First-principles data

crystal  case  functional  remark  intrinsic activation energy of the surface step, from the adsorbed reactant [eV]
the reaction Co(CH2CCH2)(CO)* → Co(CO)* + CH2CCH2* on Co(0001)  -  optB88-vdW//rev-vdW-DF2  the same calculation in rev-vdW-DF2 missed its lab check; the saddle has no imaginary mode on a rigid slab  0.63
surface reaction CH₂N_ads → CH₂_ads + N_ads on CoSi₂(110), Co/Si termination  -  RPBE//rev-vdW-DF2  -  1.50
reaction Me-amd* → CH3NC(CH2)NCH3* + H* on Al/Cu-terminated θ-CuAl2(101)  Me-amd: N,N'-dimethylacetamidinate  optB88-vdW//rev-vdW-DF2  the same calculation in rev-vdW-DF2 missed its lab check  1.36
the reaction hfac* → CHC(CF3)O* + CF3CO* on Ir(100)  hfac: hexafluoroacetylacetonate  rev-vdW-DF2  this method missed its lab check  0.58